Within r²SCAN, CaIr3Ge7 in R-3c is found to have an ε2 at 0.5 eV excluding the intraband (Drude) term of 25, an ε2 at 0.75 eV excluding the intraband (Drude) term of 19, an ε2 at 1 eV excluding the intraband (Drude) term of 14, an ε2 at 1.25 eV excluding the intraband (Drude) term of 18, an ε2 at 1.5 eV excluding the intraband (Drude) term of 20 and an ε2 at 2 eV excluding the intraband (Drude) term of 20.
Within r²SCAN, Rh2PtZn4 in I4/mmm is found to have an ε2 at 3 eV excluding the intraband (Drude) term of 10 and an ε2 at 5 eV excluding the intraband (Drude) term of 5.5.
CaAgGa4 in Cmcm was studied in r²SCAN, where its ε2 at 0.5 eV excluding the intraband (Drude) term equals 89, its ε2 at 0.75 eV excluding the intraband (Drude) term equals 96, its ε2 at 1 eV excluding the intraband (Drude) term equals 82, its ε2 at 1.25 eV excluding the intraband (Drude) term equals 58, its ε2 at 1.5 eV excluding the intraband (Drude) term equals 40 and its ε2 at 2 eV excluding the intraband (Drude) term equals 27.
Nb5RuPt4 in P4/mmm was studied in r²SCAN, where its ε2 at 0.5 eV excluding the intraband (Drude) term equals 95, its ε2 at 0.75 eV excluding the intraband (Drude) term equals 63, its ε2 at 1 eV excluding the intraband (Drude) term equals 37, its ε2 at 1.25 eV excluding the intraband (Drude) term equals 35, its ε2 at 1.5 eV excluding the intraband (Drude) term equals 35 and its ε2 at 2 eV excluding the intraband (Drude) term equals 33.
YRhGe in Cmcm was studied in r²SCAN, where its ε2 at 0.5 eV excluding the intraband (Drude) term equals 25, its ε2 at 0.75 eV excluding the intraband (Drude) term equals 22, its ε2 at 1 eV excluding the intraband (Drude) term equals 25, its ε2 at 1.25 eV excluding the intraband (Drude) term equals 27, its ε2 at 1.5 eV excluding the intraband (Drude) term equals 25 and its ε2 at 2 eV excluding the intraband (Drude) term equals 26.
Within r²SCAN, HgPtO2 in R-3m is found to have an ε2 at 0.5 eV excluding the intraband (Drude) term of 21, an ε2 at 0.75 eV excluding the intraband (Drude) term of 35, an ε2 at 1 eV excluding the intraband (Drude) term of 42, an ε2 at 1.25 eV excluding the intraband (Drude) term of 20, an ε2 at 1.5 eV excluding the intraband (Drude) term of 12 and an ε2 at 2 eV excluding the intraband (Drude) term of 6.7.
Within r²SCAN, TiRh5P in P4/mmm is found to have an ε2 at 3 eV excluding the intraband (Drude) term of 30 and an ε2 at 5 eV excluding the intraband (Drude) term of 8.8.
MoNiP in P-62m was studied in r²SCAN, where its ε2 at 0.5 eV excluding the intraband (Drude) term equals 61, its ε2 at 0.75 eV excluding the intraband (Drude) term equals 40, its ε2 at 1 eV excluding the intraband (Drude) term equals 29, its ε2 at 1.25 eV excluding the intraband (Drude) term equals 34, its ε2 at 1.5 eV excluding the intraband (Drude) term equals 31 and its ε2 at 2 eV excluding the intraband (Drude) term equals 20.